Calculated properties

Crystal  Symmetry  Case  Functional  Remark  a-axis κph within one 100 nm crystallite [W/mK]  κL ∥ b (within one 100 nm grain) [W/mK]  Lattice contribution to the thermal conductivity along c within one grain of size 100 nm [W/mK]
S1 Sc2 Si1  No. 166  T = 300 K  r2SCAN  metallic, and in good metals electrons carry most of the heat; the lattice part leaves out scattering by electrons, so may be too high  12  12  11
Ga1 Nb1 O6 Sr2  No. 12  T = 300 K  r2SCAN  -  3.6  3.9  4.0
double perovskite Sr2YbNbO6  -  T = 600 K  r2SCAN  -  1.6  1.5  1.6
Ca2 P2 Sr1  No. 164  T = 600 K  r2SCAN+rVV10  -  1.8  1.8  1.6
Cs3Ac3ThSe8  R-3m  at 600 K  r2SCAN+rVV10  -  0.64  0.64  0.37
As1 In1 O4  No. 141  T = 300 K  r2SCAN  -  4.4  4.4  5.5
ThNF  R-3m  at 600 K  r2SCAN  -  3.8  3.8  1.8
AgMg2GaS4  I-42m  at 600 K  r2SCAN  -  1.3  1.3  1.1
HgZnTe2  Cm  at 300 K  r2SCAN+rVV10  -  0.54  0.99  0.63
Sr2CuO2Br2  I4/mmm  at 600 K  r2SCAN+rVV10  -  2.3  2.3  0.51
AgCoS2  P63/mmc  at 300 K  r2SCAN  -  16  16  9.2
Sr4SnO6  R-3c  at 300 K  r2SCAN  -  2.3  2.3  3.7
MgGaAlO4  P4122  at 300 K  r2SCAN  -  9.6  9.6  11
MgZrO3  R-3  at 600 K  r2SCAN  -  3.3  3.3  3.1
O3 Se1 Zn1  No. 14  T = 300 K  r2SCAN  -  2.2  1.7  2.1
Bi2 Mg1 O6 Pt1  No. 14  T = 300 K  r2SCAN  -  3.5  2.4  2.9